## bare W(110), reaction MoCl5 → MoCl4* + Cl* at a full inhibitor layer of benzotriazole (bound by benzotriazole → C6H5N3*; 2.0 per nm²), 1.48 nm² cell, gas at 10 Pa
transition-state theory on rev-vdW-DF2//r2SCAN+rVV10 results
remark: not checked against measurements; an unconfirmed saddle; its electronic state is in doubt; the inhibitors move aside, over an unknown barrier; with estimated vibrations
log10 of the rate constant of the reverse reaction in s⁻¹ at 400 °C: 9.9

## bare Ru(0001), reaction RuO4 → RuO3* + O* at a full inhibitor layer of acetic acid (bound by AcOH → C2H3O2* + ½ H2; 7.6 per nm²), less one molecule per cell,, 1.57 nm² cell, gas at 10 Pa
transition-state theory on rev-vdW-DF2//r2SCAN+rVV10 results
remark: not checked against measurements; with estimated vibrations
log10 of the rate constant of the reverse reaction in s⁻¹ at 250 °C: 9.1

## TiN(111) ending in a complete oxygen layer at the would-be nitrogen sites, with every third O atom bonded to H, reaction O-H* + MoOCl4 → O-MoOCl3* + HCl, cell footprint 0.93 nm², gas pressure set to 10 Pa
transition-state theory on r2SCAN+rVV10 results
remark: this method missed its lab check on sticking probabilities; a lower path may exist; with estimated vibrations
log10 of the rate constant of the reverse reaction in s⁻¹ at 250 °C: 10.6
log10 γ (γ = reaction probability per collision) at 250 °C: 0.0